Computed values

| Formula | Space group | System | Functional | Remark | Result |
|---|---|---|---|---|---|
| C-type Y2O3 | - | arsenic diffusing interstitially, path: the lowest for long-range travel, charge -1 | r2SCAN | a rival form or path lies close; it may have changed its form; not checked against measurements | Em(ΔV/V0 = +1.5%, hydrostatic strain) 1.157 eV |
| Si-terminated NiSi2(111) with an adlayer of O atoms | - | slab cell with a surface area of 1.15 nm² | rev-vdW-DF2 | not checked against measurements; lies above a mixture of thinner and denser layers in rev-vdW-DF2 | average formation energy per adsorbate at a coverage of 2.6 nm⁻², relative to gas-phase O2 -2.61 eV |
| monoclinic HfO2 | P21/c, monoclinic | S_O center, 3-fold Hf-coordinated O site, mean distance 2.08 Å, total magnetic moment 1 μB for q = +1 and 0 μB for q = 0 | DD-r2SCAN + one-dimensional multiphonon theory with HSE06 coupling | it has rearranged away from the named sites; one charge is never the lowest (negative U); the host also self-traps holes; depends on where the coupling is taken; such values missed their lab check badly, and real capture can be far faster | direct MPE hole capture cross section at 300 K (initial charge 0) 1.5e-17 cm² |
| h-BN | P63/mmc | interstitial Na | r2SCAN+rVV10 | - | sodium Bader net charge at a total defect charge of +1 0.85 e |
| aqueous-phase scission of the Si-O linkage by HF in the Si(OSiH3)(CH3)2-OSiH3 cluster representing a low-κ SiCOH dielectric | - | 1 M etchant, 3 more waters treated explicitly, associative channel | LC-ωPBE-D3(BJ)/SMD//B3LYP-D4 | this method missed its lab check; the change with temperature is unreliable | log₁₀(k_TST/s⁻¹) per bond (80 °C, [etchant] = 1 M) -2.2 |
| gas-phase reaction Rh(allyl)(chd) → Rh(allyl) + chd | - | chd: 1,3-cyclohexadiene | a collision-limit estimate on ωB97M(2)//PBE0-D3(BJ) | not checked against measurements | common logarithm of an upper bound on the high-pressure-limit rate constant in s⁻¹ at 200 °C -9.7; common logarithm of an upper bound on the high-pressure-limit rate constant in s⁻¹ at 300 °C -4.6; common logarithm of an upper bound on the high-pressure-limit rate constant in s⁻¹ at 400 °C -1.0 |
| the transition state of the gas-phase protolysis SiCl(CH3)3 + N2H4 → Si(CH3)3(NHNH2) + HCl | - | singlet path | ωB97X-D3(BJ) | - | breaking silicon–chlorine bond distance 2.39 Å; Mayer bond order (MBO) of the Si–Cl bond being broken 0.69; breaking hydrogen–nitrogen bond distance 1.02 Å; Mayer bond order (MBO) of the H–N bond being broken 0.93; incipient Si–N bond distance 2.01 Å; Mayer bond order of the developing silicon–nitrogen bond 0.70 |
| (101) surface of α-cristobalite SiO2 with a single-silanol density of 4.9 nm⁻² | - | surface O atom (bonded to H and Si, and to Zr of the adsorbate; level with the adsorbate-free surface's top heavy atom) beside the adsorbed product of the step O-Zr(NMe2)3* → O-ZrH(NMe2)2* + MeN=CH2 (earlier: Zr(NMe2)4 binds at O-H and loses NMe2 as HNMe2), 0.61 nm⁻² coverage | HSE06 ΔSCF on r2SCAN+rVV10 geometries | its lab check passed, but had no case like this; the product may have lower forms | O 1s XPS peak position on a binding-energy scale zeroed at the adsorbate-free surface's vacuum level and calibrated with one measured line 539.07 eV; O 1s binding energy shift relative to the substrate peak 1.12 eV |
| Ir | Fm-3m | under a constant hydrostatic pressure of 4 GPa, in tension along [111], other stresses relaxed, stress and strain counted from the hydrostatic state | r2SCAN | - | true stress at 1% elongation 6.75 GPa; true stress at 2.5% elongation 15.9 GPa; true stress at 5% elongation 28.9 GPa; true stress at 7.5% elongation 39.2 GPa |
| wurtzite AlN with 33.3% Sc on the cation sublattice | - | (0001) film, -3% biaxial strain, Al32Sc16N48 SQS cell, homogeneous polarization switching via the h-BN-like structure | r2SCAN+rVV10 | not checked against measurements | polarization reversal barrier 467.8 meV per formula unit; reaction energy of polarization switching, E_final − E_initial, without dopant rearrangement 1.5 meV per formula unit |
| the gas-phase dissociative ionization e⁻ + RhCp(SMe2) → RhCp⁺ + Me2S + 2 e⁻ | - | - | B2GP-PLYP-D3(BJ)//ωB97X-D3(BJ) | not checked against measurements; a ground state's spin is unsure | thermochemical reaction threshold ΔE(0 K) 7.87 eV |
| zinc-blende GaP | - | Zn_i center, net charge +2 per defect, number density 1 x 10^20/cm^3, scattering by free charge carriers excluded | PBEsol (partly with r2SCAN force constants) + T-matrix and Boltzmann transport | the same calculation in r2SCAN missed its lab check on dopants that give free carriers; the defect's scattering is probably a little low | phonon thermal conductivity at 300 K with mean free paths limited to 20 nm by boundary scattering 5.88 W m⁻¹ K⁻¹; phonon thermal conductivity at 300 K with mean free paths limited to 100 nm by boundary scattering 11.7 W m⁻¹ K⁻¹; phonon thermal conductivity at 300 K with mean free paths limited to 1000 nm by boundary scattering 21.7 W m⁻¹ K⁻¹ |